Computed values

Calculations on the (Sr_Zr–Nb_Zr) defect complex in monoclinic ZrO2 (charge 0, spin 1/2, about C1 symmetry, nucleus: Nb with 7 O at 1.83 to 2.30 Å, part of the defect, 3.92 Å from the atom with the most spin) with HSE06 hybrid DFT (remark: not checked against measurements; this charge is never the stable one; the sign means little, as η is near 1) yield a quadrupole coupling eQVzz/h of ⁹³Nb of 85.1 MHz and a field-gradient asymmetry η of 0.96.
Calculations on Nb on Sn's site next to a vacancy of Sn in rutile SnO2 (space group P42/mnm) (charge -2, spin 1/2, about C1 symmetry, nucleus: Nb with 6 O at 1.80 to 2.17 Å, part of the defect, 5.02 Å from the atom with the most spin) with PBEsol on HSE06 geometries (remark: not checked against measurements) yield a quadrupole coupling eQVzz/h of ⁹³Nb of 65.1 MHz.